DFT results

monoclinic HfO2 (P2_1/c, no. 14), Zr replacing Hf next to Cu in an interstitial position, charge +2, spin 1/2, about C1 symmetry, nucleus: Hf with 7 O at 2.04 to 2.23 Å and 1 Cu at 2.55 Å, 2.55 Å from the atom with the most spin, the lower in isotropic coupling's size of 2 such / HSE06 (remark: hardly checked against measurements for such a metal; the isotropic part lacks core polarization) / ¹⁷⁷Hf principal hyperfine coupling constant (smallest in magnitude) -4.98 MHz / intermediate-magnitude principal value of the ¹⁷⁷Hf hyperfine tensor -5.35 MHz / ¹⁷⁷Hf principal hyperfine coupling constant (largest in magnitude) -6.11 MHz